| Crystal | Space group | Case | Theory | Result |
|---|---|---|---|---|
| MnSiN2 | Pna21 | +3.6% biaxial strain in the (001) plane, other dimensions held | PBEsol | mean distance to the nearest neighbour 1.856 Å; shortest distance from Mn to its first shell of neighbours 2.109 Å; longest distance from Mn to its first shell of neighbours 2.153 Å |
| alpha-Ga4GeO8 | - | shear strain of +4.5% between the [010] and [001] directions | r2SCAN | mean electron effective mass 0.28 electron masses |